Simulation summary

Within r2SCAN+rVV10 with HSE06 band edges, a Re-on-Sb substitution (Re_Sb) in rhombohedral Sb2Te3 (#166) (remark: a charge may not be stable; this method missed its lab check) is found to have a lowest stable charge state of -1 e. Within DD-RSH-CAM, Ce on B's site in Al7BN8 (Cm) (an ordered alloy) (remark: the carriers may be the host's own; a charge may not be stable; not checked against measurements) is found to have a lowest stable charge state of -2 e. A Pt interstitial defect (Pt_i) in wurtzite ZnO was studied in r2SCAN with HSE06 band edges (remark: a further charge may be stable; a lower state may be missing), where its lowest stable charge state equals 0.00 e. A Pt-on-Pb substitution (Pt_Pb) in tetragonal PbTiO3 (#99) was studied in HSE (remark: a further charge may be stable), where its lowest stable charge state equals 0.00 e. Within HSE, an In-on-La substitution (In_La) in cubic La2O3 (site 8a, first coordination shell 6 × O, average site–O distance 2.45 Å) is found to have a lowest stable charge state of -2 e. Within DD-RSH-CAM, a Rh-on-Zn substitution (Rh_Zn) in zinc blende ZnS is found to have a lowest stable charge state of -1 e. A Ni-on-Al substitution (Ni_Al) in cubic ordered In0.25Al0.75P (#215) (ordered phase of the alloy) was studied in r2SCAN with HSE06 band edges (remark: this method missed its lab check), where its lowest stable charge state equals -2 e. Within DD-RSH-CAM, W on Al's site in GaAl3P4 (P-43m) (an ordered alloy) is found to have a lowest stable charge state of -1 e. Within HSE, a Zn-on-Ti substitution (Zn_Ti) in rhombohedral BaTiO3 (#160) is found to have a lowest stable charge state of -2 e. Within HSE, a Pt-on-Ge substitution (Pt_Ge) in triclinic ordered GeSe0.25S0.75 (#2) (chemically ordered alloy, 2i lattice site, coordination shell of 2 S and 1 Se with mean radius 2.48 Å) (remark: a further charge may be stable) is found to have a lowest stable charge state of -2 e. Pd on Ga's site in GaAl7N8 (Cm) (an ordered alloy) was studied in HSE, where its lowest stable charge state equals -3 e. Within r2SCAN with HSE06 band edges, an Ag-on-B substitution (Ag_B) in c-BAs (remark: a charge may not be stable; a further charge may be stable) is found to have a lowest stable charge state of -2 e. B on Mo's site in 2H-MoTe2 (P63/mmc) was studied in r2SCAN+rVV10 with HSE06 band edges (remark: a charge may not be stable; a lower state may be missing; this method missed its lab check), where its lowest stable charge state equals -2 e. An Ag interstitial defect (Ag_i) in FeSi-type RuSi was studied in HSE (remark: a lower state may be missing; this method missed its lab check), where its lowest stable charge state equals -1 e. An Au-on-Ge substitution (Au_Ge) in hexagonal GeO2 was studied in DD-RSH-CAM (remark: a further charge may be stable), where its lowest stable charge state equals -3 e. Within HSE, C on Pb's site in rock-salt PbSe (Fm-3m) (remark: a lower state may be missing; a further charge may be stable; this method missed its lab check) is found to have a lowest stable charge state of 0.00 e. A Pt interstitial defect (Pt_i) in orthorhombic Si2CN4 (#41) was studied in DD-RSH-CAM (remark: a lower state may be missing; a further charge may be stable; the carriers may be the host's own; a charge may not be stable; this method missed its lab check), where its lowest stable charge state equals -4 e. A Se-on-O substitution (Se_O) in monoclinic WO3 (#14) (Wyckoff position 4e, coordinated by 2 W at 1.97 Å on average) was studied in r2SCAN with HSE06 band edges (remark: a lower state may be missing; a further charge may be stable), where its lowest stable charge state equals 0.00 e. Within r2SCAN with HSE06 band edges, a vanadium-on-Nb substitution in B-Nb2O5 (remark: a charge may not be stable; a further charge may be stable; this method missed its lab check) is found to have a lowest stable charge state of -3 e. A Se-on-F substitution (Se_F) in alpha-AlF3 was studied in r2SCAN with HSE06 band edges (remark: this method missed its lab check), where its lowest stable charge state equals -1 e. Within HSE, interstitial Ag in HfSiO4 (I41/amd) (remark: a lower state may be missing; the carriers may be the host's own; a further charge may be stable; this method missed its lab check) is found to have a lowest stable charge state of -1 e. A Sr-on-Ge substitution (Sr_Ge) in cristobalite-like GeSe2 (#122) was studied in DD-RSH-CAM (remark: a further charge may be stable), where its lowest stable charge state equals -2 e. Within HSE, an O interstitial defect (O_i) in cubic ordered AlSb0.75As0.25 (#215) (ordered phase of the alloy) (remark: a lower state may be missing; a further charge may be stable; this method missed its lab check) is found to have a lowest stable charge state of -2 e. Interstitial Cr in luzonite Ga3AlAs4 (P-43m) (an ordered alloy) was studied in DD-RSH-CAM (remark: a lower state may be missing; this method missed its lab check), where its lowest stable charge state equals 0.00 e.